First-principles data

1. hydroxylated wurtzite ZnO(0001), with 5.6 bridging OH per nm², butanethiol adsorbed, 1.08 nm² cell: r2SCAN+rVV10 (remark: includes a rearrangement of the surface; the polar slab has an unscreened field) minimum S(molecule)–Zn(surface) distance 2.54 Å, sum of the Bader net atomic charges over the adsorbed molecule 0.05 e